- Au4Ag3Sn2 (C2/m, no. 12): HSE06 mean density of states in a window of roughly ±0.2 eV centred on E_F 0.208 states/eV per atom
- Y5Ge4 (C2/m, no. 12): r²SCAN mean density of states in a window of roughly ±0.4 eV centred on E_F 0.544 states/eV per atom